Formula  Space group  Case  Theory  Remark  Result  expt.
CrMnO4  Cmmm  -0.75% uniaxial strain along [100]  GGA-PBEsol  -  longest center-to-vertex distance in the O coordination polyhedron 1.891 angstrom; mean transverse normal strain 0.128 %  -
Cs2InAlCl6  Fm-3m  -  GGA-PBEsol  -  V/N 29.8 Å3/atom  -
SrInPb  Pnma  -  MACE-MPA-0 (machine-learned potential)  without LO-TO splitting  highest-frequency Γ mode without LO–TO splitting 99 cm⁻¹  -
ordered In0.5Al0.5P  R3m  +1.2% uniaxial strain along [11-20]  GFN1-xTB (tight binding)  -  elastic strain energy 0.806 meV/atom; uniaxial stress σ (positive in tension) 0.914 GPa  -
La3AgSiS7  P63  -2.25% uniaxial strain along [0001]  r²SCAN  -  length of lattice vector a 10.56 angstrom; c-axis lattice parameter 5.689 angstrom; density ρ 4.697 g cm⁻³; mean nearest-neighbour (NN) spacing 2.428 angstrom; shortest S–X distance (X in the first shell) 2.089 angstrom; longest center-to-vertex distance in the S coordination polyhedron 2.449 angstrom  unstrained La3AgSiS7 (hexagonal, P63): a = 10.421 Å
Ag2W3O9  P-3m1  -  PET-OMAD-S (machine-learned potential)  -  V/N 12.4 Å3/atom  -
MgBi2TiO6  R3  -1.6% biaxial strain in the (0001) plane  LDA  -  elastic strain energy 6.829 meV/atom; avg. in-plane stress (+ = tension) -5.469 GPa  -
Li3Al2  R-3m  +1.2% biaxial strain in the (11-20) plane  r²SCAN  -  N(E) within ~0.2 eV of E_F 0.184 states/eV per atom; elastic strain energy 0.899 meV/atom; avg. in-plane stress (+ = tension) 1.252 GPa  -
Mo2TiS6  C2/m  -  rev-vdW-DF2  -  V/N 18.1 Å3/atom  -
ordered CaSe0.75Te0.25  Cm  -  GGA-PBE  -  V/N 38.2 Å3/atom  -
D022 tantalum trialuminide  I4/mmm  -  GGA-PBE  -  Debye characteristic temperature from elastic data 508.6 K  -
TaNb3N4  P-6m2  +1.5% biaxial strain in the (10-10) plane  rSCAN  -  N(E) within ~0.2 eV of E_F 0.172 states/eV per atom  -